Task: estimate the ωB97M-V/C-PCM//B3LYP-D4 with no outer waters result for the aqueous half-reaction [Sn(C2O4)(OH)4]²⁻ + 2 H⁺ + 2 e⁻ ⇌ [Sn(C2O4)(OH)2]²⁻ + 2 H2O (ligand, in any protonation state: oxalate) (remark: the same calculation in ωB97M-V/SMD missed its lab check).
Answer: standard reduction potential vs SHE -0.03 V

Task: estimate the r2SCAN-D4/SMD//B3LYP-D4 with 12 explicit outer waters result for the aqueous half-reaction [Ir(NH3)4(H2O)2]⁴⁺ + e⁻ ⇌ [Ir(NH3)4(H2O)2]³⁺ (remark: the method's mean absolute error on like measurements is 0.30 V).
Answer: standard reduction potential vs SHE 2.92 V

Task: estimate the r2SCAN-D4/SMD//B3LYP-D4 with 12 explicit outer waters result for the reduction [Sb(OH)$_6$]⁻ + 2 H⁺ + 2 e⁻ → [Sb(OH)$_4$]⁻ + 2 H$_2$O in aqueous solution (remark: the method's mean absolute error on like measurements is 0.30 V).
Answer: standard reduction potential vs SHE 0.23 V

Q: What does ωB97M-V/SMD//B3LYP-D4 with no outer waters give for the aqueous half-reaction [SnCl3(OH)3]²⁻ + 2 H⁺ + 2 e⁻ ⇌ [SnCl3(OH)]²⁻ + 2 H2O (remark: this method missed its lab check; the method's mean absolute error on like measurements is 0.49 V)?
A: The standard reduction potential vs SHE is 0.24 V.

Task: estimate the ωB97M-V/C-PCM//B3LYP-D4 with no outer waters and a literature proton hydration energy result for the aqueous half-reaction [MoO2(OH)(H2O)3]⁺ + e⁻ ⇌ [MoO(OH)3(H2O)] + H2O (remark: the same calculation in ωB97M-V/SMD missed its lab check).
Answer: standard reduction potential vs SHE 0.75 V

Task: estimate the ωB97M-V/SMD//B3LYP-D4 with no outer waters and a literature proton hydration energy result for the aqueous half-reaction [Cu(C2F3O2)(H2O)5]⁺ + e⁻ ⇌ [Cu(C2F3O2)(H2O)3] + 2 H2O (ligand, in any protonation state: trifluoroacetate) (remark: this method missed its lab check; the method's mean absolute error on like measurements is 0.49 V).
Answer: standard reduction potential vs SHE 0.52 V

Q: What does LC-ωPBE-D3(BJ)/SMD//B3LYP-D4 with no outer waters give for the aqueous half-reaction [MoO(OH)3(H2O)] + H2O + H⁺ + e⁻ ⇌ [Mo(OH)4(H2O)2] (remark: the same calculation in ωB97M-V/SMD missed its lab check; the method's mean absolute error on like measurements is 0.44 V)?
A: The standard reduction potential vs SHE is -0.38 V.

Q: What does PBE0-D3(BJ)/SMD//B3LYP-D4 with 12 explicit outer waters give for the aqueous half-reaction [Ti(OH)(H2O)5]³⁺ + e⁻ ⇌ [Ti(OH)(H2O)5]²⁺ (remark: the method's mean absolute error on like measurements is 0.19 V)?
A: The standard reduction potential vs SHE is 0.34 V.

Q: What does r2SCAN-D4/SMD//B3LYP-D4 with no outer waters and a literature proton hydration energy give for the aqueous half-reaction [Ru(OH)4(H2O)2] + e⁻ ⇌ [Ru(OH)4(H2O)2]⁻ (remark: the same calculation in ωB97M-V/SMD missed its lab check; the method's mean absolute error on like measurements is 0.26 V)?
A: The standard reduction potential vs SHE is -0.69 V.

Q: What does ωB97M-V/SMD//B3LYP-D4 with no outer waters give for the aqueous half-reaction [RuO2(H2O)4]²⁺ + 2 H⁺ + 2 e⁻ ⇌ [RuO(H2O)5]²⁺ (remark: this method missed its lab check; the method's mean absolute error on like measurements is 0.49 V)?
A: The standard reduction potential vs SHE is 1.72 V.

Q: What does ωB97M-V/SMD//B3LYP-D4 with no outer waters and a literature proton hydration energy give for the aqueous half-reaction [Cu(C2H4N4)(H2O)5]²⁺ + e⁻ ⇌ [Cu(C2H4N4)(H2O)2]⁺ + 3 H2O (ligand, in any protonation state: 3-amino-1,2,4-triazole) (remark: this method missed its lab check; the method's mean absolute error on like measurements is 0.49 V)?
A: The standard reduction potential vs SHE is 0.82 V.

Task: estimate the ωB97M-V/SMD//B3LYP-D4 with no outer waters and a literature proton hydration energy result for the aqueous half-reaction [AsO(OH)3] + 2 e⁻ ⇌ [AsO2(OH)]²⁻ + H2O (remark: this method missed its lab check; the method's mean absolute error on like measurements is 0.49 V).
Answer: standard reduction potential vs SHE -0.40 V

Task: estimate the ωB97M-V/SMD//B3LYP-D4 with no outer waters result for the aqueous half-reaction [Pd(OH)4(H2O)2] + 2 H⁺ + 2 e⁻ ⇌ [Pd(OH)2(H2O)2] + 2 H2O (remark: this method missed its lab check; the method's mean absolute error on like measurements is 0.49 V).
Answer: standard reduction potential vs SHE 1.66 V

Task: estimate the r2SCAN-D4/SMD//B3LYP-D4 with 12 explicit outer waters result for the half-reaction [WO2(OH)(H2O)3]⁺(aq) + H⁺(aq) + e⁻ → [WO(OH)2(H2O)3]⁺(aq) (remark: the method's mean absolute error on like measurements is 0.30 V).
Answer: standard reduction potential vs SHE -0.73 V

Q: What does r2SCAN-D4/SMD//B3LYP-D4 with 12 explicit outer waters give for the aqueous half-reaction [RuO(H2O)5]²⁺ + H⁺ + e⁻ ⇌ [Ru(OH)(H2O)5]²⁺ (remark: the method's mean absolute error on like measurements is 0.30 V)?
A: The standard reduction potential vs SHE is 0.71 V.

Task: estimate the LC-ωPBE-D3(BJ)/SMD//B3LYP-D4 with no outer waters and a literature proton hydration energy result for the aqueous half-reaction [Ir(OH)4(H2O)2] + e⁻ ⇌ [Ir(OH)4(H2O)2]⁻ (remark: the same calculation in ωB97M-V/SMD missed its lab check; the method's mean absolute error on like measurements is 0.44 V).
Answer: standard reduction potential vs SHE -0.13 V

Q: What does PBE0-D3(BJ)/SMD//B3LYP-D4 with no outer waters give for the aqueous half-reaction [CrO2Cl2(OH)]⁻ + H2O + 3 H⁺ + 3 e⁻ ⇌ [CrCl2(OH)2(H2O)2]⁻ (remark: the same calculation in ωB97M-V/SMD missed its lab check; the method's mean absolute error on like measurements is 0.38 V)?
A: The standard reduction potential vs SHE is 1.43 V.

Task: estimate the ωB97M-V/SMD//B3LYP-D4 with 12 explicit outer waters result for the aqueous half-reaction [MoOF(OH)3]⁻ + H2O + H⁺ + e⁻ ⇌ [MoF(OH)4(H2O)]⁻ (remark: the method's mean absolute error on like measurements is 0.19 V).
Answer: standard reduction potential vs SHE -0.21 V

Task: estimate the r2SCAN-D4/SMD//B3LYP-D4 with no outer waters and a literature proton hydration energy result for the aqueous half-reaction [Cu(CH3O3S)(H2O)5]⁺ + e⁻ ⇌ [Cu(CH3O3S)(H2O)3] + 2 H2O (ligand, in any protonation state: methanesulfonate) (remark: the same calculation in ωB97M-V/SMD missed its lab check; the method's mean absolute error on like measurements is 0.26 V).
Answer: standard reduction potential vs SHE 0.19 V

Q: What does DLPNO-CCSD(T)/CBS//B3LYP-D4 plus ωB97M-V/SMD solvation with no outer waters give for the aqueous half-reaction [SnCl4(OH)2]²⁻ + 2 H⁺ + 2 e⁻ ⇌ [SnCl4]²⁻ + 2 H2O (remark: the same calculation in ωB97M-V/SMD missed its lab check; the method's mean absolute error on like measurements is 0.29 V)?
A: The standard reduction potential vs SHE is 0.26 V.

Q: What does LC-ωPBE-D3(BJ)/SMD//B3LYP-D4 with no outer waters and a literature proton hydration energy give for the aqueous half-reaction [MoCl5(H2O)] + e⁻ ⇌ [MoCl5(H2O)]⁻ (remark: the same calculation in ωB97M-V/SMD missed its lab check; the method's mean absolute error on like measurements is 0.44 V)?
A: The standard reduction potential vs SHE is 2.02 V.

Q: What does LC-ωPBE-D3(BJ)/SMD//B3LYP-D4 with no outer waters give for the aqueous half-reaction [WO(OH)3(H2O)2] + H⁺ + e⁻ ⇌ [W(OH)4(H2O)2] (remark: the same calculation in ωB97M-V/SMD missed its lab check; the method's mean absolute error on like measurements is 0.44 V)?
A: The standard reduction potential vs SHE is -0.80 V.

Task: estimate the ωB97M-V/SMD//B3LYP-D4 with 12 explicit outer waters result for the aqueous half-reaction [WO(OH)2(H2O)3]²⁺ + H⁺ + e⁻ ⇌ [WO(OH)(H2O)4]²⁺ (remark: the method's mean absolute error on like measurements is 0.19 V).
Answer: standard reduction potential vs SHE 0.06 V

Q: What does PBE0-D3(BJ)/SMD//B3LYP-D4 with 12 explicit outer waters give for the aqueous half-reaction [Cu(NO3)2(H2O)4] + e⁻ ⇌ [Cu(NO3)2(H2O)2]⁻ + 2 H2O (ligand, in any protonation state: nitrate) (remark: the method's mean absolute error on like measurements is 0.19 V)?
A: The standard reduction potential vs SHE is 0.21 V.